Crystal	Case	Functional	Remark	Kinetic energy associated with the fragment's normal velocity at 32.04 fs [eV]	Kinetic energy associated with the fragment's normal velocity at 77.04 fs [eV]	Kinetic energy associated with the fragment's normal velocity at 155.04 fs [eV]	Kinetic energy associated with the fragment's normal velocity at 248.04 fs [eV]	Kinetic energy associated with the fragment's normal velocity at 353.03 fs [eV]	Kinetic energy associated with the fragment's normal velocity at 485.03 fs [eV]
reconstructed bare monoclinic HfO₂(001) with O then replaced by 2 Cl at 5.7 per nm²	recoil ejection of HfCl2 from the surface, simulated at 0 K in a 1.06 nm² cell, one trajectory: HfCl₂ (1 Hf-O and 2 Hf-Cl bonds to the surface, Hf 1.98 Å below the highest atom) kicked as a whole along the outward normal with 3.963 eV, the departing fragment being the kicked atoms plus any ligands held on them, less any that have broken away	r2SCAN molecular dynamics	may be off, as the trajectory didn't conserve energy well	2.64	0.79	0.40	0.34	0.24	0.19